Simulation summary

Task: estimate the transition-state theory on RPBE//r²SCAN+rVV10 result for the etch step (*O)3Si(OH) + HCOOH(g) → (*O)2Si(OCHO)(OH) + *OH (HCOOH breaking the Si-O back bond) on OH-terminated amorphous SiO2 (4.1 OH nm⁻²) (at the Si that starts bonded to O at 1.59, O at 1.62, O at 1.64 and O at 1.65 Å, whose 1.62 Å bond breaks, 1.45 nm² cell) (remark: r2SCAN+rVV10 missed its lab check on barriers; one patch of a glass that a learned potential made; one site of one small amorphous model; the saddle may be that of another motion; the surface is metastable, as it has a lower form).
Answer: log10 of the rate of crossing the barrier in s⁻¹ (from the gas at 1 Torr, per free site, 250 °C) -11.4, log10 of the rate of crossing the barrier in s⁻¹ (from the gas at 1 Torr, per free site, 600 °C) -6.2, log10 of the rate constant of crossing the barrier in s⁻¹ (from the adsorbed state, 25 °C) -13.1, log10 of the rate constant of crossing the barrier in s⁻¹ (from the adsorbed state, 250 °C) -2.2 and log10 of the rate constant of crossing the barrier in s⁻¹ (from the adsorbed state, 600 °C) 3.6

Task: estimate the transition-state theory on r²SCAN+rVV10 result for the reaction SiH3CH3(g) → SiH3* + CH3* (dissociative adsorption) at two top atoms that surface each other across a trough (bare Si and bare Si) on otherwise H-passivated Si(110) surface (1.25 nm² cell) (remark: this method missed its lab check on barriers).
Answer: log10 of the rate of crossing the barrier in s⁻¹ (from the gas at 1 Torr, per free site, 400 °C) -1.6, log10 of the rate of crossing the barrier in s⁻¹ (from the gas at 1 Torr, per free site, 600 °C) -0.8, log10 of the rate of crossing the barrier in s⁻¹ (from the gas at 1 Torr, per free site, 800 °C) -0.2, log10 of the rate of crossing the barrier in s⁻¹ (from the gas at 1 Torr, per free site, 1000 °C) 0.2, log10 of the rate constant of crossing the barrier in s⁻¹ (from the adsorbed state, 400 °C) 6.1 and log10 of the rate constant of crossing the barrier in s⁻¹ (from the adsorbed state, 600 °C) 7.1

Q: What does transition-state theory on r²SCAN+rVV10 give for the reaction GeH4(g) + H* → GeH3* + H2(g) (exchange with a surface group; the molecule's Ge atom gives one of its own H atoms to the leaving group, and takes the surface's) at a surface Ge atom next to Si on H-covered Si(001)-2×1 (2.36 nm² cell) (remark: not checked against measurements)?
A: The log10 of the rate of crossing the barrier in s⁻¹ (from the gas at 1 Torr, per free site, 400 °C) is -9.4, the log10 of the rate of crossing the barrier in s⁻¹ (from the gas at 1 Torr, per free site, 600 °C) is -6.0, the log10 of the rate of crossing the barrier in s⁻¹ (from the gas at 1 Torr, per free site, 800 °C) is -3.8 and the log10 of the rate of crossing the barrier in s⁻¹ (from the gas at 1 Torr, per free site, 1000 °C) is -2.3.

Q: What does transition-state theory on r²SCAN+rVV10 give for the etch step (*N)SiF3 + H2O(g) → *NH + SiF3(OH)(g) (H2O breaking the last Si-N back bond; once the site has reacted with 2 HF; the site also has a dative bond to *NH2) on amorphous Si3N4 with 4.3 NH2 and 4.3 NH per nm² (at the Si that starts bonded to F at 1.61, F at 1.61, F at 1.63, N at 1.73 and N at 2.15 Å, whose 1.73 Å bond breaks, 1.16 nm² cell) (remark: this method missed its lab check on barriers; its edge-sharing tetrahedra may be unusually reactive; one patch of a glass that a learned potential made; one site of one small amorphous model; the surface is metastable, as it has a lower form)?
A: The log10 of the rate of crossing the barrier in s⁻¹ (from the gas at 1 Torr, per free site, 25 °C) is -10.1, the log10 of the rate of crossing the barrier in s⁻¹ (from the gas at 1 Torr, per free site, 250 °C) is -5.2, the log10 of the rate of crossing the barrier in s⁻¹ (from the gas at 1 Torr, per free site, 600 °C) is -2.5, the log10 of the rate constant of crossing the barrier in s⁻¹ (from the adsorbed state, 25 °C) is -7.1, the log10 of the rate constant of crossing the barrier in s⁻¹ (from the adsorbed state, 250 °C) is 0.6 and the log10 of the rate constant of crossing the barrier in s⁻¹ (from the adsorbed state, 600 °C) is 4.6.